First-principles data

r2SCAN0 run on IrSi7O16 [C2] finished: calculated band gap = 4.03 eV
DFT (r2SCAN) run on LiScSe2O8 [I-4] finished: formation energy = -1.54 eV per atom
r2SCAN+rVV10 run on AuGa3N20O56 [C2] finished: bulk modulus = 18 GPa
DFT (r2SCAN) run on Mo2Nb3Ta2(21-37) surface [R-3m] finished: work function = 3.80 eV
r2SCAN+D4 run on NbTa2Te6 [Cm] finished: formation energy = -0.47 eV per atom
r2SCAN+rVV10 run on V9NiO15 [P-1] finished: density = 5.12 g/cm³, energy above competing phases = 25 meV/atom, cohesive energy = 6.27 eV/atom
DFT (r2SCAN) run on SrBi2O7B2 [P63/m] finished: bulk modulus = 73 GPa
r2SCAN+U run on layered LiFeO2 [R-3m] finished: free energy of adsorbed OH = 1.49 eV, overpotential of oxygen evolution = 0.78 V, free energy of the step from OH to O = 2.01 eV
r2SCAN+rVV10 run on In2MnHg4Te8 [I-4m2] finished: formation energy = -0.31 eV per atom
r2SCAN+DMFT at 600 K with a fixed double counting run on SnVRh2 [I4/mmm], double counting: fixed, kelvin: 600 finished: magnetic ions' share of the states at the poorer edge of the gap by DMFT, taken as 0 if there is no gap or a wide band sets it = 0.00 %
r2SCAN+rVV10 run on HfVGa [I4/mmm] finished: density = 9.90 g/cm³, energy above competing phases = 18 meV/atom, cohesive energy = 5.32 eV/atom, states at Fermi level = 0.72 per eV per atom
r2SCAN+rVV10 run on AuCuTe4 [P2/c] finished: volume = 26.8 Å³ per atom
the study of adsorption in HSE06 (starting from r2SCAN's structures) run on AlPd5P(1 1 2) surface [P4/mmm] finished: adsorption energy of H by HSE06 = -0.77 eV, adsorption energy of S by HSE06 = -1.258 eV, adsorption energy of H less that of S by HSE06 = 0.48 eV
r2SCAN+rVV10 run on GaSc6Te3S2 [C2/m], neutral missing Ga atom (VGa) finished: change of the net moment by a vacancy = 0.00 μB
DFT (r2SCAN) run on Nb48Si15P [P1] finished: bulk modulus = 190 GPa
r2SCAN+rVV10 run on TlGaTe2 [I4/mcm] finished: formation energy = -0.44 eV per atom
DFT (r2SCAN) run on CdAg2SiSeS3 [Pmn21] finished: shear modulus = 16 GPa, Young's modulus = 44 GPa
DFT (r2SCAN) run on MoBe15O16 [I-43m], NSP calculation finished: volume = 7.3 Å³ per atom
DFT (r2SCAN) run on PtRh2(2 1 0) surface [Pnma] finished: work function = 5.34 eV
DFT (PBEsol) run on HfZr4N6 [Cmcm] finished: shear modulus = 111 GPa, Young's modulus = 290 GPa
DFT (r2SCAN) run on Cu2MoO4 [Fddd] finished: volume = 14.7 Å³ per atom
r2SCAN+rVV10 run on SbAsSe3 [P21/c] finished: calculated band gap = 1.35 eV
r2SCAN+rVV10 run on Ga2CaTe4 [I422] finished: bulk modulus = 32 GPa
DFT (r2SCAN) run on AlCoCe(3 1 -1) surface [C2/m], NSP calculation finished: work function = 3.30 eV
DFT (r2SCAN) run on PdMnSb6 [C2/m] finished: density = 6.89 g/cm³, energy above competing phases = 22 meV/atom, cohesive energy = 2.99 eV/atom, states at Fermi level = 0.43 per eV per atom
DFT (r2SCAN) run on UMg3N4 [P2/c] finished: bulk modulus = 152 GPa
r2SCAN+rVV10 run on SnTe5(11-22) surface [P-3m1] finished: work function = 4.88 eV
DFT (r2SCAN) run on Zr2N [Pmmn] finished: density = 6.66 g/cm³, energy above competing phases = 82 meV/atom, cohesive energy = 6.69 eV/atom, states at Fermi level = 0.69 per eV per atom
DFT (r2SCAN) run on Pb2Pa2O7 [P1] finished: density = 8.55 g/cm³, energy above competing phases = 60 meV/atom, cohesive energy = 6.33 eV/atom
r2SCAN+U run on Ru3Mg2O8 [C2/m] finished: volume = 11.5 Å³ per atom
DFT (r2SCAN) run on AlLaTeO6(10-10) surface [P312] finished: surface energy = 1.30 J/m²
r2SCAN+rVV10 run on Cu5Si [P-62m], (0001) surface finished: surface energy = 1.70 J/m²